Computed values

[PET-OMat-S (machine-learned potential)] Ti₃InN₄ (Pm-3m, no. 221): bulk modulus = 231 GPa
[rev-vdW-DF2] h-BN (P6₃/mmc, no. 194), (0001) biaxial strain, ε = +2%: E_strain = 22.56 meV per atom, mean in-plane stress (negative in compression) = 19.58 GPa